DFT results

AgI (silver monoiodide) [Fm3̄m, cubic], -0.8% biaxial strain in the (001) plane by GLLB-SC -> theoretical band gap 0.8 eV; vs measured: unstrained AgI (phase not stated): band gap 2.82 eV